Simulation summary

## intermetallic SrCa3Au2Zn6 in Pm
DFT (LDA) results
remark: doubtful: it includes the strain energy of another functional's geometry
mixing energy relative to Ca2AuZn3 and Sr2AuZn3 in the Cm structure: 0.123 meV/atom

## In3Te (indium telluride) in Pnma, (001) surface plane, film thickness 12.9 Å
DFT (PBEsol) results
remark: doubtful
density of electronic states g(E) within roughly 0.2 eV on either side of the Fermi level: 0.378 states/eV per atom